Compound; Symmetry; Case; Method; Result
orthorhombic BiTiHf; Pnma; neutral bismuth antisite on the hafnium site (BiHf), supercell of 24 atoms; HSE; DOS within ~0.4 eV of E_F 0.517 states/eV per atom
trigonal In₆Cu₃Co; P3m1; neutral interstitial copper (Cuᵢ), supercell of 30 atoms; r²SCAN; largest atomic shift in the host crystal 0.356 angstrom